{"compound": "YBiOS2", "space_group": "#129", "method": "r2SCAN+rVV10", "average Y Bader charge [e]": 2.19, "average Bi Bader charge [e]": 1.33, "average O Bader charge [e]": -1.41, "average S Bader charge [e]": -1.06}